{"compound": "ordered Hg0.8Mg0.2Se0.2Te0.8", "space_group": "R3m", "method": "r2SCAN meta-GGA", "volume [Å³/atom]": 34}
{"compound": "ZrAuAl", "space_group": "P-6m2", "method": "r2SCAN meta-GGA", "density [g/cm³]": 9.439, "mean distance to the nearest neighbour [Å]": 2.710, "mean distance from the Al site to its 3 nearest neighbours [Å]": 2.552}